DFT results

Co(0001) (clean surface), surface Co atom (bonded to 9 Co, and to Mg of the adsorbate; 0.1 Å below the adsorbate-free surface's top heavy atom; one of 3 alike) beside intact adsorbed MgCp2, coverage 1.19 per nm² | r2SCAN ΔSCF on r2SCAN+rVV10 geometries (remark: its lab check passed, but had no case like this; partly dissociated, with a bond stretched by over 18%; at best metastable, as a reacted form is lower; about the mean of a spin-split line) | Co 2p3/2 chemical shift referenced to the substrate's own Co 2p3/2 line: -0.06 eV | initial-state term of ΔE$_{B}$(Co 2p3/2) relative to the substrate line: -0.08 eV | final-state (screening) contribution to the Co 2p3/2 binding energy shift from the substrate line: 0.02 eV